Calculated properties

r²SCAN gives the W2BaLi2O8 (100) surface (space group C2/c) an IP of 7.31 eV.
r2SCAN+rVV10 gives Zn3Ge2Te5 (space group R3m) an E_f of -0.31 eV/atom.
r2SCAN+rVV10 predicts that Au2Sn (space group P-3m1) has a mean atomic volume of 21.6 Å^3/atom.
r²SCAN predicts that Cs2GeO3 (space group P63) has an E_f of -1.87 eV/atom.